Computed values

Formula	Symmetry	System	Functional	Remark	Result
Ga$_{5}$AlN$_{2}$As$_{4}$	Cm	-	mBEEF	-	computed band gap 0.00 eV
YHOS	P2$_{1}$/m	(010) surface plane, 9.7 Å film	HISS	-	electron affinity 1.50 eV
Co3Ru3Ni2Cu6	Amm2	-	SevenNet-0 (machine-learned potential)	doubtful: it relaxed to a cell whose proportions differ from the given one's by over 8%	bulk modulus 160 GPa
MgY$_{4}$Ag$_{5}$	P4/mmm	neutral point defect V$_\text{Ag}$ (site 3 of 3), 40-atom cell, from the pure elements	r²SCAN	-	formation energy 1.37 eV
Co$_{5}$IrCu$_{2}$Al$_{6}$	Pm	-	GGA-PBEsol	-	net magnetic moment 0.40 μB per atom
calcium orthogermanate (Ca$_{2}$GeO$_{4}$)	Fddd	-	LDA	-	hole mass (harmonic mean over directions) 1.470 m_e
ZrTaSi	P4/nmm	-	GGA-PBEsol	-	density of states within about 0.4 eV of the Fermi level 0.443 states/eV per atom
Cs4AgBr3	Cmmm	-	HSE	-	volume 51.8 Å³ per atom
Fe$_{5}$Ni$_{6}$Ge	Immm	-	GGA-PBEsol	-	lowest optical phonon at the zone centre (negative if imaginary) 125.9 cm⁻¹
Pb$_{5}$SnS$_{4}$Se$_{2}$	P$\bar{3}$m1	(10$\bar{1}$0) surface plane, 7.3 Å film	SOGGA	-	ionization potential 4.90 eV
Pd5Ge	C2/m	Pt substituting for Pd (next to 2 Ge and 9 Pd), 1 in 30	HSE	-	substitution energy 0.19 eV
CuRhF$_{6}$	R$\bar{3}$	neutral point defect Rh$_\text{Cu}$, 32-atom cell	HSE	-	computed widest gap near the Fermi level 2.001 eV; computed gap between filled and empty levels 0.874 eV; net spin moment of the cell 6 μB; largest spin moment on one atom 1.106 μB
Pd$_{2}$F$_{5}$	P$\bar{1}$	neutral point defect V$_\text{Pd}$ (site 2 of 2), 28-atom cell, F-rich	SevenNet-l3i5 (machine-learned potential)	-	formation energy -3.04 eV
hexagonal perovskite RbCoCl3	P63/mmc	(11-20) surface, 6.9 Å film	GGA-PBEsol	-	surface energy 0.16 J/m²
Hf2NbSnS8	P2/m	-	r2SCAN+D3(BJ)	-	lattice constant a 5.873 Å; lattice constant b 3.560 Å; lattice constant c 12.53 Å; density 5.233 g/cm³; mean distance to the nearest neighbour 2.507 Å; β of the conventional cell 90.01 °
Sb$_{4}$Te$_{3}$	R$\bar{3}$m	point defect Cd$_\text{Sb}$ (3-fold site), 1 in 16	GGA-PBEsol	-	substitution energy 0.52 eV